First-principles data

Ga2O3 (amorphous), Ga atom (neighbours O at 1.80, 1.84, 1.85 and 1.94 Å; nearest metal Ga at 2.96 Å; 2.4 Å from the defect) at interstitial H (charge +1; as a hydroxyl; nearest metals Ga at 2.3 Å, Ga at 2.4 Å, Ga at 2.4 Å, Ga at 2.5 Å and Ga at 2.9 Å)
functional: DFT-r2SCAN
remark: not checked against measurements; a learned potential made the glass; without the cell's charged background, about 0.2 eV higher per unit of positive charge; with the core hole its sign may differ
initial-state gallium 1s core-electron binding energy minus its mean value in the film without defects: 0.00 eV
Ga 1s BE shift (initial state only, same atom, defective minus pristine): 0.52 eV

amorphous gallium zinc oxide with an atomic Ga:Zn ratio of 2:1, Ga atom (bonded to 4 O; 3.77 Å from the defect) at an O vacancy (charge +2; the missing O was bonded to 2 Ga and 1 Zn; nearest metals Zn at 1.9 Å, Ga at 2.5 Å, Ga at 2.8 Å, Ga at 2.8 Å and Ga at 3.2 Å)
functional: DFT-r2SCAN
remark: not checked against measurements; a learned potential made the glass; without the cell's charged background, about 0.2 eV higher per unit of positive charge; with the core hole its sign may differ
initial-state gallium 1s core-electron binding energy minus its mean value in the film without defects: 0.19 eV
Ga 1s BE shift (initial state only, same atom, defective minus pristine): 0.15 eV

a-InGaZnO (In:Ga:Zn = 1:4:1), Ga atom (bonded to 5 O; to 4 O without the defect; 2.84 Å from the defect) at an O vacancy (charge +2; the missing O was bonded to 3 Ga; nearest metals Ga at 2.4 Å, Ga at 2.8 Å, Ga at 2.9 Å, Ga at 3.2 Å and Ga at 3.3 Å)
functional: DFT-r2SCAN
remark: not checked against measurements; a learned potential made the glass; includes a lasting rearrangement of the glass; without the cell's charged background, about 0.2 eV higher per unit of positive charge; with the core hole its sign may differ
initial-state gallium 1s core-electron binding energy minus its mean value in the film without defects: -0.06 eV
Ga 1s BE shift (initial state only, same atom, defective minus pristine): -0.06 eV

a-InGaZnO (In:Ga:Zn = 2:3:1), Ga atom (bonded to 4 O; 3.26 Å from the defect) at an O vacancy (charge +2; the missing O was bonded to 1 In and 2 Ga; nearest metals In at 1.9 Å, Ga at 2.5 Å, Ga at 2.6 Å, Ga at 3.0 Å and Ga at 3.3 Å)
functional: DFT-r2SCAN
remark: not checked against measurements; a learned potential made the glass; without the cell's charged background, about 0.2 eV higher per unit of positive charge; with the core hole its sign may differ
initial-state gallium 1s core-electron binding energy minus its mean value in the film without defects: -0.07 eV
Ga 1s BE shift (initial state only, same atom, defective minus pristine): 0.12 eV

low-density a-InGaZnO4 (ρ = 5.24 g/cm³), Ga atom (bonded to 4 O; 3.36 Å from the defect) at an O vacancy with one H 2.5 Å away (charge -1; as H on metal; the missing O was bonded to 1 In and 2 Zn; the metals nearest to the vacant site are Zn at 1.2 Å, In at 1.9 Å, Zn at 2.8 Å, Ga at 3.1 Å and Ga at 3.4 Å)
functional: DFT-r2SCAN
remark: not checked against measurements; a learned potential made the glass; metals trap two of the electrons, and in HSE06 such forms are almost never as stable as charge +1; without the cell's charged background, about 0.2 eV higher per unit of positive charge; with the core hole its sign may differ
initial-state gallium 1s core-electron binding energy minus its mean value in the film without defects: -0.15 eV
Ga 1s BE shift (initial state only, same atom, defective minus pristine): 0.20 eV

amorphous gallium zinc oxide with an atomic Ga:Zn ratio of 5:1, Ga atom (bonded to 4 O; 3.26 Å from the defect) at an O vacancy (charge 0; the missing O was bonded to 3 Ga; nearest metals Ga at 1.4 Å, Ga at 1.6 Å, Ga at 2.6 Å, Ga at 3.3 Å and Ga at 3.3 Å)
functional: DFT-r2SCAN
remark: not checked against measurements; a learned potential made the glass; includes a lasting rearrangement of the glass; with the core hole its sign may differ
initial-state gallium 1s core-electron binding energy minus its mean value in the film without defects: 0.04 eV
Ga 1s BE shift (initial state only, same atom, defective minus pristine): -0.15 eV

amorphous indium gallium oxide with an atomic In:Ga ratio of 1:5, Ga atom (bonded to 5 O; 3.73 Å from the defect) at an O vacancy holding one H (charge -1; as H on metal; the missing O was bonded to 3 Ga; nearest metals Ga at 1.8 Å, Ga at 1.8 Å, Ga at 2.0 Å, Ga at 3.3 Å and Ga at 3.6 Å)
functional: DFT-r2SCAN
remark: not checked against measurements; a learned potential made the glass; metals trap two of the electrons, and in HSE06 such forms are almost never as stable as charge +1; without the cell's charged background, about 0.2 eV higher per unit of positive charge; with the core hole its sign may differ
initial-state gallium 1s core-electron binding energy minus its mean value in the film without defects: -0.12 eV
Ga 1s BE shift (initial state only, same atom, defective minus pristine): -0.02 eV

a-InGaZnO (In:Ga:Zn = 1:2:1), Ga atom (bonded to 4 O; 3.82 Å from the defect) at interstitial H (charge -1; as a hydroxyl; nearest metals In at 2.7 Å, In at 2.9 Å, Ga at 3.1 Å, Ga at 3.2 Å and In at 3.2 Å)
functional: DFT-r2SCAN
remark: not checked against measurements; a learned potential made the glass; metals trap two of the electrons, and in HSE06 such forms are almost never as stable as charge +1; includes a lasting rearrangement of the glass; without the cell's charged background, about 0.2 eV higher per unit of positive charge; with the core hole its sign may differ
initial-state gallium 1s core-electron binding energy minus its mean value in the film without defects: -0.13 eV
Ga 1s BE shift (initial state only, same atom, defective minus pristine): 0.00 eV